DFT results

Crystal & Case & Method & ΔE_ZPE of activation [eV] & ZPE correction to the reaction energy [eV] \\
\hline
clean Ge(001)-(2×1) apart from the reaction site & reaction AsH* → As* + H* (decomposition of an adsorbed fragment; the group's H moves to a surface Ge atom that is two bonds from its site) bridging the two atoms of one dimer (Ge and Ge), 2.56 nm² cell & r2SCAN+rVV10 & -0.07 & -0.01 \\